Calculated properties

Task: estimate the ωB97M-V//ωB97X-D3(BJ) result for the gas-phase ion-pair formation e⁻ + ZnCl(NMe2) → ZnCl⁻ + NMe2⁺ (rearranged) + e⁻ (remark: not checked against measurements).
Answer: Eth (thermochemical, 0 K) 6.42 eV